{"compound": "N-on-O substitutional defect near the amorphous HfO2/amorphous InGaZn4O7 heterointerface", "system": "at a depth of 0.5 Å in amorphous InGaZn4O7 from interface 1", "method": "HISS", "remark": "one site in one model; the glass itself may hold the carrier; the defect moves or rebonds away from this site; the same calculation in HSE06 missed its lab check", "(+3/-1) charge transition level above the VBM of amorphous InGaZn4O7 [eV]": 2.41}